Simulation summary

A-type La2O3, titanium-on-lanthanum substitution (Ti_{La}), charge state +2, total spin 1/2, point group approx. Cs | HSE06 hybrid DFT | net spin on all the La atoms: -0.01 electrons | net spin on all the O atoms: 1.01 electrons | net spin on all the Ti atoms: -0.01 electrons